- cyclo[C(CH2CH3)CH2CH2CHCH] adsorbed on Ir(100): r2SCAN+rVV10//rev-vdW-DF2 (remark: the same calculation in rev-vdW-DF2 missed its lab check) formation energy (against CH4(g) and H2(g)) 4.64 eV